We ran PBEsol on r²SCAN+rVV10 geometries on Al impurity replacing Zr at the 180° DW on (010) in the polar o-phase (Pca2_1) of ZrO2 (tetragonal motif maintained across the boundary, polar layers not offset, defect with charge -1 at (0, 0, 0) in the paraelectric parent cell, 54 Å² of boundary per defect, boundary motion via O ions shifting inside their own cation tetrahedra) (remark: not checked against measurements) and found that its barrier for the same area of wall without the defect is 0.098 eV.